AM05 gives monoclinic AlNbO4 (remark: doubtful) a reciprocal of the direction-averaged inverse hole effective mass of 3.024 m_0.

rVV10 predicts that HfPtS2Se2 (space group Cm) (remark: doubtful) has a reciprocal of the direction-averaged inverse hole effective mass of 0.602 m_0.

LDA predicts that SbSe2 (space group C2/m) has a reciprocal of the direction-averaged inverse hole effective mass of 0.224 m_0.

mBEEF predicts that triclinic C8H24N6NiO4 (space group P-1) (remark: doubtful) has a reciprocal of the direction-averaged inverse hole effective mass of 3.878 m_0.

r2SCAN gives triclinic C14H14Cl2N2OZn (space group P-1) (pressurized to 3 GPa) (remark: doubtful) a reciprocal of the direction-averaged inverse hole effective mass of 1.884 m_0.

PBEsol predicts that rhombohedral RbGeCl3 (space group R-3) has a reciprocal of the direction-averaged inverse hole effective mass of 5.497 m_0.

HSE06 gives orthorhombic K2SI3Br3 (space group Fmm2) (biaxially strained by +2.4% in the (001) plane, cell otherwise fixed) (remark: doubtful) a reciprocal of the direction-averaged inverse hole effective mass of 0.891 m_0.

r²SCAN+D3(BJ) predicts that monoclinic In5GaSe6 (space group Cm) has a reciprocal of the direction-averaged inverse hole effective mass of 0.230 m_0.

TPSS gives In2Al3P5 (space group R3m) (+2% biaxial strain in the (0001) plane, other dimensions held) a reciprocal of the direction-averaged inverse hole effective mass of 0.309 m_0.

r2SCAN gives orthorhombic SbGaS2Se (space group Cmc21) a reciprocal of the direction-averaged inverse hole effective mass of 0.772 m_0.

PBEsol gives Ag2HfS2Se (space group C2/m) (-2% uniaxial strain along [010]) (remark: doubtful) a reciprocal of the direction-averaged inverse hole effective mass of 0.515 m_0.

GLLB-SC gives monoclinic Pb2Ti4O9F2 (space group C2/m) (biaxially strained by +2% in the (010) plane, cell otherwise fixed) a reciprocal of the direction-averaged inverse hole effective mass of 2.857 m_0.